DFT results

* clean MgO(100) surface, ordered monolayer of the phosphonic acid C6H7O3P (R-PO(OH)2 → RPO3H* + H*, R = phenyl, H* on a surface anion), packing density 4.55 molecules/nm², 2 per supercell: rev-vdW-DF2 (remark: not checked against measurements; protons moved, so the layer isn't quite the equation's product; the molecules pull a cation off the surface, and may etch it) reaction energy per molecule (from the uncoated surface and the gas, negative if favourable) -2.87 eV, reaction energy per area (from the uncoated surface and the gas, negative if favourable) -13.1 eV/nm²
* clean aluminum (111) surface, ordered monolayer of the thiol C4H10S (R-SH → RS* + ½ H2, R = butyl), packing density 4.15 molecules/nm², 2 per supercell: rev-vdW-DF2 (remark: not checked against measurements; a thicker slab binds a little more weakly) reaction energy per molecule (from the uncoated surface and the gas, negative if favourable) -1.48 eV, reaction energy per area (from the uncoated surface and the gas, negative if favourable) -6.1 eV/nm²
* clean (001) surface of monoclinic HfO2, ordered monolayer of the thiol C11H25NS (R-SH → RS* + H*, R = 11-aminoundecyl, H* on a surface anion), packing density 3.79 molecules/nm², 1 per supercell: optB88-vdW on rev-vdW-DF2 geometries (remark: not checked against measurements; the surface may rebuild to a lower form) reaction energy per molecule (from the uncoated surface and the gas, negative if favourable) -2.91 eV
* bare (1-102)-oriented α-Al2O3 substrate, ordered monolayer of the amine C12H27N (R-NH2 → RNH2*, R = dodecyl), packing density 2.74 molecules/nm², 2 per supercell: r2SCAN+rVV10 on rev-vdW-DF2 geometries (remark: not checked against measurements) reaction energy per molecule (from the uncoated surface and the gas, negative if favourable) -2.80 eV
* bare tetragonal SrTiO3(001), TiO2-ended, ordered monolayer of the thiol C10H5F17S (R-SH → RS* + H*, R = 1H,1H,2H,2H-perfluorodecyl, H* on a surface anion), packing density 3.3 molecules/nm², 1 per supercell: rev-vdW-DF2 (remark: not checked against measurements) reaction energy per molecule (from the uncoated surface and the gas, negative if favourable) -1.65 eV, reaction energy per area (from the uncoated surface and the gas, negative if favourable) -5.4 eV/nm²
* unpassivated (110) face of rutile-structured GeO2, ordered monolayer of the carboxylic acid C9H18O2 (R-COOH → RCOO* + H*, R = octyl, H* on a surface anion), packing density 3.74 molecules/nm², 2 per supercell: BEEF-vdW on rev-vdW-DF2 geometries (remark: not checked against measurements; sensitive to the slab's thickness) reaction energy per molecule (from the uncoated surface and the gas, negative if favourable) -1.99 eV
* bare Au(111), ordered monolayer of the carboxylic acid C7H5F9O2 (R-COOH → RCOO* + ½ H2, R = 1H,1H,2H,2H-perfluorohexyl), 2.29 molecules per nm², 1 per cell: r2SCAN+rVV10 on rev-vdW-DF2 geometries (remark: not checked against measurements; without the herringbone reconstruction) reaction energy per molecule (from the uncoated surface and the gas, negative if favourable) -0.34 eV, work function of the uncoated surface 5.29 eV
* clean TiC(100) surface, ordered monolayer of the thiol C10H5F17S (R-SH → RS* + ½ H2, R = 1H,1H,2H,2H-perfluorodecyl), packing density 3.06 molecules/nm², 2 per supercell: optB88-vdW on rev-vdW-DF2 geometries (remark: not checked against measurements) reaction energy per molecule (from the uncoated surface and the gas, negative if favourable) -1.88 eV
* clean wz-ZnO(10-10) surface, ordered monolayer of the carboxylic acid C19H38O2 (R-COOH → RCOO* + H*, R = octadecyl, H* on a surface anion), packing density 4.47 molecules/nm², 3 per supercell: BEEF-vdW on rev-vdW-DF2 geometries (remark: not checked against measurements) reaction energy per molecule (from the uncoated surface and the gas, negative if favourable) -3.03 eV
* bare rutile TiO2(110), ordered monolayer of the carboxylic acid C12H22O2 (R-COOH → RCOO* + H*, R = undec-10-enyl, H* on a surface anion), 2.61 molecules per nm², 1 per cell: rev-vdW-DF2 (remark: not checked against measurements; sensitive to the slab's thickness) reaction energy per molecule (from the uncoated surface and the gas, negative if favourable) -2.46 eV, reaction energy per area (from the uncoated surface and the gas, negative if favourable) -6.4 eV/nm²
* clean TiN(100) surface, ordered monolayer of the alkyne C8H6 (R-C≡CH → RCC* + ½ H2, R = phenyl), packing density 3.2 molecules/nm², 2 per supercell: r2SCAN+rVV10 on rev-vdW-DF2 geometries (remark: not checked against measurements) reaction energy per molecule (from the uncoated surface and the gas, negative if favourable) -0.89 eV, work function of the uncoated surface 2.79 eV
* bare WC(0001), ending in W, ordered monolayer of the phosphonic acid C4H11O3P (R-PO(OH)2 → RPO3H* + ½ H2, R = butyl), 3.9 molecules per nm², 2 per cell: rev-vdW-DF2 (remark: not checked against measurements) reaction energy per molecule (from the uncoated surface and the gas, negative if favourable) -3.00 eV, reaction energy per area (from the uncoated surface and the gas, negative if favourable) -11.7 eV/nm², work function of the uncoated surface 5.12 eV